Computed values

S-site Zr in free-standing 2H-WS₂ single layer by HSE06 hybrid DFT (remark: not checked against measurements) -> formation energy when neutral (from hcp Zr and α-S) 2.71 eV